First-principles data

When the aqueous reaction H2SO4 + Si(OH)4 → H2O + Si(OH)3(OS(O)2(OH)) (undissociated molecules at 1 mol/L in pure water, no explicit solvent) is calculated with LC-ωPBE-D3(BJ)/SMD//B3LYP-D4 (remark: checked against only a few measurements), the free-energy change ΔG from reactants to products at 25 °C is 12.9 kJ/mol.
We ran ωB97M-V/SMD//B3LYP-D4 on the aqueous substitution reaction between H<sub>3</sub>PO<sub>4</sub> and SiF<sub>3</sub>(OAs(OH)<sub>2</sub>) yielding SiF<sub>3</sub>(OP(O)(OH)<sub>2</sub>) and As(OH)<sub>3</sub> (solutes in molecular (undissociated) form, 1 M in pure water, implicit solvation only) (remark: checked against only a few measurements) and found that its free-energy change ΔG from reactants to products at 25 °C is 22.0 kJ/mol and its E<sub>el</sub>(products) − E<sub>el</sub>(reactants) is 27.7 kJ/mol.